First-principles data

formula  system  theory  length of the newly formed In–F bond in the product [Å]
bare bixbyite In2O3(111)  etch step *In + *OH + HF(g) → *In-F + H2O(g) (HF turning OH into H2O; once the site has reacted with 1 HF), 1.78 nm² cell  r2SCAN+rVV10  2.30